First-principles data

Q: What does HSE06 on r²SCAN geometries give for an In atom (bonded to 5 O; 3.17 Å from the defect) at an O vacancy (charge 0; the missing O was bonded to 2 In and 1 Ga; nearest metals Ga at 1.5 Å, In at 1.9 Å, In at 2.4 Å, In at 3.2 Å and Ga at 3.3 Å) in amorphous In-Ga-O with In:Ga = 2:1 (remark: such values missed their lab check, which had only other elements; a learned potential made the glass)?
A: The quadrupole coupling C_Q of ¹¹⁵In is 193 MHz.

Task: estimate the RPBE result for Hf diffusion along the coincidence interface of Cu(111) with bcc Ta(110) (matched at 14:10 surface cells, rotated by 10.2°, Ta strained by 3.1% and -2.7%) (remark: the same calculation in r2SCAN missed its lab check; an idealized interface).
Answer: migration barrier of the pair of substitutional Hf and a vacancy on Cu sites (along [-101]) 1.35 eV and migration barrier of the pair of substitutional Hf and a vacancy on Cu sites (along [1-21]) 1.35 eV

Task: estimate the LAK on r²SCAN geometries result for a Ga atom (bonded to 4 O; 3.36 Å from the defect) at an O vacancy holding one H (charge -1; as H on metal; the missing O was bonded to 1 In, 1 Ga and 1 Zn; nearest metals Zn at 1.7 Å, In at 2.0 Å, Ga at 2.6 Å, Ga at 3.4 Å and Ga at 3.6 Å) in amorphous InGaZnO4 (cooled at 3 K/ps) (remark: such values missed their lab check; a learned potential made the glass; metals trap two of the electrons, and in HSE06 such forms are almost never as stable as charge +1).
Answer: quadrupole coupling C_Q of ⁷¹Ga 18.7 MHz

Q: What does r2SCAN give for the Ba–H complex (Ba_{Hf}–H_{i}) in monoclinic HfO2 (P2_1/c) (net spin 1 μB at charge -2 and 0 μB at charge -3) (remark: one charge is never the lowest (negative U); such energies were too low in their lab check)?
A: The vertical emission energy if radiative (electron capture at charge -2) is 1.02 eV and the vertical photoionization energy (electron release from charge -3) is 4.00 eV.

Task: estimate the RPBE result for one In atom adsorbed on F-covered TiN(111) (1 ML F at the positions of the next N plane) (remark: the same calculation in r2SCAN+rVV10 missed its lab check on metal adatoms; an idealized termination).
Answer: adsorption energy from the free atom (negative if bound) -0.742 eV

Task: estimate the TASK on r²SCAN geometries result for crystalline InGaZnO4 (R3m) at a substitutional Pb doping level of 3.1×10²¹/cm³ (Zn-site fraction 25%) (crystal with Ga and Zn in separate layers, periodic array of neutral dopants, at the undoped r2SCAN lattice, site symmetry m, no spin-orbit coupling) (remark: not checked against measurements; the host is distorted throughout the cell).
Answer: shift of the valence band edge on doping (aligned at the host's cores) -0.318 eV, spectral weight kept by the valence band edge 80 % and share of the valence band edge on Pb 1.0 %

Task: estimate the transition-state theory on HSE06-D3(BJ)//r²SCAN+rVV10 result for the etch step (*O)SiF3 + H2O(g) → *OH + SiF3(OH)(g) (H2O breaking the last Si-O back bond; once the site has reacted with 2 HF) on low-cristobalite SiO2(101) with 4.9 NH2 per square nanometre (1.63 nm² cell) (remark: r2SCAN+rVV10 missed its lab check on barriers; the surface is metastable, as it has a lower form).
Answer: log10 of the rate of crossing the barrier in s⁻¹ (from the gas at 1 Torr, per free site, 25 °C) -11.2, log10 of the rate of crossing the barrier in s⁻¹ (from the gas at 1 Torr, per free site, 250 °C) -5.9, log10 of the rate of crossing the barrier in s⁻¹ (from the gas at 1 Torr, per free site, 600 °C) -3.0, log10 of the rate constant of crossing the barrier in s⁻¹ (from the adsorbed state, 25 °C) -6.5, log10 of the rate constant of crossing the barrier in s⁻¹ (from the adsorbed state, 250 °C) 1.8 and log10 of the rate constant of crossing the barrier in s⁻¹ (from the adsorbed state, 600 °C) 6.3

Q: What does DD-PBE0 on r²SCAN geometries give for an extra antimony atom in organosilicate glass (SiCOH) with one methyl group per three Si (charge 0, mean over cells' lowest sites) (remark: not checked against measurements; the glass is a bond-switching model)?
A: The solution energy (against a free Sb atom) is -0.16 eV.

Task: estimate the ωB97X-D3(BJ) result for the initial complex formed between HfF4 and PH3 in the gas phase before protolytic cleavage to Hf(PH2)F3 and HF (singlet).
Answer: entropy at 298 K and 1 bar relative to the separated reactants -126.3 J/(mol K) and total Hirshfeld charge on the first reactant's atoms -0.26 e

Task: estimate the LAK on r²SCAN geometries result for a Zn atom (with a share of the trapped electrons; neighbours O at 1.93, 2.03 and 2.35 Å; nearest metal Zn at 2.45 Å; 1.66 Å from the defect) at an O vacancy holding one H (charge -1; as H on metal; the missing O was bonded to 1 Ga and 3 Zn; nearest metals Zn at 1.7 Å, Ga at 1.9 Å, Zn at 1.9 Å, Zn at 2.0 Å and Zn at 3.5 Å) in amorphous Ga-Zn oxide (Ga:Zn = 1:2) (remark: such values missed their lab check; a learned potential made the glass; it may ionize in a larger cell; metals trap two of the electrons, and in HSE06 such forms are almost never as stable as charge +1).
Answer: quadrupole coupling C_Q of ⁶⁷Zn 31.7 MHz and field-gradient asymmetry η 0.43

Task: estimate the r²SCAN+rVV10//rev-vdW-DF2 result for the reaction SiH3N(CH3)2* → N(CH3)2* + SiH3* on Si-terminated CoSi2(111) precovered with 3.6 CO per nm² (1.12 nm² cell) (remark: the same calculation in rev-vdW-DF2 missed its lab check on clean surfaces' barriers; a lower path may have been missed; any barrier to entering the layer is left out).
Answer: energy of the transition state relative to the gas-phase reactant -0.40 eV

Task: estimate the LDA result for Pca2₁ ZrO2 with 6.25% Ba on cation sites, compensated by vacancies on 3.12% of O sites ((001) film at 0% biaxial strain, one quasi-random Zr30Ba2O62 cell, uniform polarization reversal with oxygen crossing the cation planes, through Pbcm) (remark: the same calculation in r2SCAN+rVV10 missed its lab check; real films switch at far lower fields).
Answer: intrinsic coercive field from the path's steepest slope (forward) 15.7 MV/cm and intrinsic coercive field from the path's steepest slope (backward) 15.7 MV/cm

Q: What does HSE06 give for a Sb atom occupying a Hf lattice site (Sb_{Hf}) in ordered Hf0.5Zr0.5O2 (Pc) (net spin 0 μB at charge -3 and 1 μB at charge -4, in a metastable form at charge -4) (remark: one charge is never the lowest (negative U); the same atoms are lower as another defect; such energies were too low in their lab check)?
A: The vertical photoionization energy (electron release from charge -4) is 1.59 eV.

Task: estimate the PBEsol on HSE06 geometries result for a Pd atom occupying a Si lattice site (Pd_{Si}) in beta-Si3N4 (P6_3/m) (charge 0, spin 1, about C1 symmetry, nucleus: N with 2 Si at 1.71 to 1.72 Å and 1 Pd at 1.88 Å, 1.88 Å from the atom with the most spin) (remark: the ground state is unsure).
Answer: isotropic ¹⁴N hyperfine coupling a 5.62 MHz, axial ¹⁴N hyperfine coupling b (A∥ = a + 2b) 5.49 MHz, quadrupole coupling eQVzz/h of ¹⁴N 2.07 MHz and net spin on the atom (in its Voronoi cell) 0.298 electrons

Task: estimate the optB88-vdW result for hexagonal S2 W1 (P6_3/mmc) (2H polytype, in tension along [2-1-10], other stresses relaxed) (remark: the structure may change to another form before the highest stress).
Answer: true tensile stress (at 15.3% tensile strain) 17.7 GPa, true tensile stress (at 15.6% tensile strain) 17.8 GPa, true tensile stress (at 16.2% tensile strain) 18.1 GPa, true tensile stress (at 16.9% tensile strain) 18.3 GPa, true tensile stress (at 17.5% tensile strain) 18.3 GPa and true tensile stress (at 20% tensile strain) 19.1 GPa

Q: What does PBEsol ΔSCF on r²SCAN+rVV10 geometries give for an N atom (in C6H14NSi; bonded to 2 C and Si) of reacted SiH3(NiPr2) (split into C6H14NSi (on Ta) and 3 × H (on Ta)) on pristine tantalum (110) substrate (coverage 0.81 per nm²) (remark: its lab check passed, but had no case like this; other products may be lower)?
A: The core-level N 1s binding energy (from the Fermi level, calibrated to one measured line) is 397.71 eV.

Q: What does r2SCAN give for cleavage fracture on a (111) plane decorated with Cu_Rh substitutional defects in cubic Rh (Fm-3m) (4.0 Cu per nm² or 1 per 4 primitive cells of the plane, neutral cell, cut between atomic planes 2.19 Å apart) (remark: r2SCAN probably overstates the clean faces' magnetism)?
A: The largest atomic magnetic moment (at a rigid opening of 0.65 Å) is 0.38 μB, the largest atomic magnetic moment (at a rigid opening of 0.9 Å) is 0.54 μB, the largest atomic magnetic moment (at a rigid opening of 1.4 Å) is 0.70 μB, the largest atomic magnetic moment (at a rigid opening of 2.2 Å) is 0.79 μB and the largest atomic magnetic moment (rigidly separated, far apart) is 0.79 μB.

Task: estimate the LDA on r²SCAN+rVV10 geometries result for (001)-oriented polar orthorhombic Hf0.5Zr0.5O2 (space group Pca2_1) between short-circuited titanium-terminated TiN(111) electrodes (8 cation planes thick, ordered alloy, rock-salt TiN strained to fit the film, abrupt single-domain model, polarization counted from cubic fluorite, with Sc in place of all the outermost cations and 1/2 O removed for each outermost cation at its top interface, polarized away from the top interface) (remark: not checked against measurements; the film became distorted at an interface).
Answer: out-of-plane electric field in the film (negative if it opposes the polarization) -8.4 MV/cm

Q: What does HSE06 + one-dimensional multiphonon theory give for a native O interstitial (O_{i}) in monoclinic ZrO2 (net spin 0 μB at charge +2 and 1 μB at charge +1) (remark: a lower electronic state was found; one charge is never the lowest (negative U); the carrier changes its orbital on the way; the host also self-traps holes; such values missed their lab check badly, and real capture can be far faster)?
A: The direct multiphonon capture cross-section at 300 K (hole capture at charge +1) is 4.1e-19 cm², the direct multiphonon capture cross-section at 150 K (hole capture at charge +1) is 3.6e-21 cm², the direct multiphonon capture cross-section at 450 K (hole capture at charge +1) is 3.8e-18 cm², the direct multiphonon capture coefficient at 300 K (hole capture at charge +1) is 2.6e-12 cm³/s and the activation energy of the capture cross-section near 300 K (hole capture at charge +1) is 0.16 eV.

Task: estimate the r2SCAN result for a Ga atom (bonded to 4 O at 1.85 to 1.88 Å) in amorphous In-Ga-O with In:Ga = 1:5 (defect-free, quenched sample 3) (remark: such values missed their lab check; a learned potential made the glass).
Answer: quadrupole coupling C_Q of ⁷¹Ga -10.2 MHz and field-gradient asymmetry η 0.65

Q: What does DLPNO-CCSD(T)/CBS//B3LYP-D4 plus ωB97M-V/SMD solvation give for OH⁻ attack on SiH2(OH)-H in water leading to Si–H cleavage (3 further explicit waters, etchant at 1 mol/L, associative path) (remark: this method missed its lab check)?
A: The Gibbs energy of the product complex relative to the separated reactants (25 °C) is -92.0 kJ/mol.

Task: estimate the HSE06 result for interstitial oxygen near the interface between amorphous HfO2 and the underlying amorphous InGaZn4O7 (0.1 Å into the amorphous InGaZn4O7 from interface 2, bonded to 2 O at charge +2, bonded to 1 Ga + 1 Hf + 1 Zn at charge -2) (remark: one site in one model; this method missed its lab check).
Answer: isotropic O-17 hyperfine coupling of the atom with the most spin (charge state -1) -63.3 MHz

Q: What does PBE0-D3(BJ)/SMD//B3LYP-D4 with no outer waters give for the aqueous conversion of [Ce(HO2)(O2)(H2O)5]⁺ (roughly capped square antiprismatic, singlet, ligand bound by 3 O and 1 OH, protonated at coordinated O) to [Ce(HO2)(O2)(H2O)4]⁺ (dodecahedral, singlet, ligand bound by 3 O and 1 OH, protonated at coordinated O) (balanced by liquid water; ligand, in any protonation state: peroxide) (remark: not checked against measurements)?
A: The standard Gibbs energy change at 25 °C is -8.4 kJ/mol.

Q: What does RPBE on r²SCAN geometries give for vacancy-mediated migration of Li in cubic Ni1 Si2 (Fm-3m) (on Si's site, paired with a vacancy of Si) (remark: not checked against measurements; may not be converged with the cell's size)?
A: The solute-vacancy binding energy (positive if they attract) is -0.26 eV.